Hf₄ZnCu (P4/mmm) by r²SCAN → D(E) averaged from about 0.2 eV below to about 0.2 eV above EF 0.603 states/eV per atom, Drude plasma energy ħω_p averaged over directions 3.439 eV, in-plane Drude plasma frequency 3.822 eV, Drude plasma energy ħω_p along the c axis 2.502 eV, direction-averaged ρλ 17.41 10⁻¹⁶ Ω m², basal-plane ρλ 14.23 10⁻¹⁶ Ω m²
PdNi₂Ga (P4/mmm), (110) biaxial strain, ε = +1.6% by PBEsol → minimum optical phonon frequency ω_min at the Γ point (imaginary modes negative) 115.2 cm^-1
LaYLuAlO₆ (R3) by r²SCAN → computed band gap Eg 4.98 eV
silicon dioxide (I4₁/amd) by r²SCAN → calculated density 3.892 g/cm³, average distance from each atom to its closest neighbor 1.760 Å, a 3.488 Å, unit cell dimension c 8.427 Å, average distance from the Si site to its 6 nearest neighbors 1.772 Å; vs lab value: SiO2 (amorphous): density = 2.27 g/cm³ (300 K)